| Crystal | Space group | Theory | Remark | Formation energy [eV per atom] |
|---|---|---|---|---|
| Cu3IrTi4 | P4mm | vdW-DF-cx | doubtful: it includes the strain energy of another functional's geometry | -0.3 |
| GaAl2BAs4 | R3m | HSE06 | - | -0.3 |
| ordered In0.5Ga0.25Al0.25As | R3m | PBEsol | - | -0.3 |
| InIrZrMg | F-43m | PBEsol | - | -0.5 |
| Se2I | C2/m | PBEsol+D3 | doubtful: it includes the strain energy of another functional's geometry | -0.1 |
| PdRb2F3Br | Amm2 | PBEsol | - | -1.9 |
| TlCsSe | C2/m | PBEsol | - | -0.7 |
| Sn2NiBaGe | I4mm | WC | - | -0.5 |
| AgPd2V | P4/mmm | optPBE-vdW | - | -0.2 |
| Li3CaRu2Ga6 | R3m | PET-OMat-S (machine-learned potential) | - | -0.3 |
| BiIn2AgS2 | I-4m2 | PET-MAD-S 1.6 (machine-learned potential) | - | -0.3 |
| ordered Sn0.4Ge0.6Se0.4Te0.4S0.2 | Cm | MS1 | doubtful: it includes the strain energy of another functional's geometry | -0.1 |
| ordered Cu2HgSi0.5Ge0.5S4 | Pm | PET-OMAD-S (machine-learned potential) | - | -0.4 |
| PtTaSi | P63mc | PBEsol | - | -0.6 |
| CdLiRbSe2 | I-4m2 | LDA | - | -1.0 |
| SnCdNaTlS4 | I-4 | PET-OMAD-S (machine-learned potential) | - | -0.6 |
| Zn2Sc | P-62m | r2SCAN | - | -0.4 |
| CsLiHfF6 | P312 | r2SCAN | doubtful: two programs disagree under PBEsol | -3.7 |
| HgAgCuGeS3Te | P1 | rVV10 | doubtful: it includes the strain energy of another functional's geometry | -0.2 |
| PdRbH3 | P63/mmc | PBEsol | - | -0.3 |
| Mg4BeS5 | I-4m2 | r2SCAN | - | -1.5 |
| Ga3PtY3Si2 | P-62m | SOGGA | - | -0.9 |
| BiSrBaBr | R-3m | optB88-vdW | - | -1.6 |
| Na2Cu2ZrS4 | C2/m | PBEsol | - | -1.1 |
| AuNb2C | R3m | PET-OMAD-S (machine-learned potential) | - | -0.5 |
| SnInCu6 | Fm-3m | GAM | - | 0.0 |
| ordered Cs1.5K0.5Pb2O3 | R3 | r2SCAN | - | -1.4 |
| Ga2NiRhLa | I-4m2 | r2SCAN | - | -0.7 |
| PbCs2Br4 | C2/m | r2SCAN | - | -1.8 |
| Al2Ta | Cmmm | optB86b-vdW | doubtful: it includes the strain energy of another functional's geometry | -0.2 |
| ordered CdSe0.5Te0.5 | R-3m | r2SCAN | - | -0.5 |
| AuPbSnI7 | P1 | SG4 | - | -0.5 |